First-principles data

According to r2SCAN, a neutral Se antisite on the Te site in Cd3HgSe3Te [P3m1] (32-atom simulation cell) has an average outward breathing displacement of the defect's nearest neighbours of -0.113 angstrom and a maximum host-atom displacement Δr_max of 0.191 angstrom.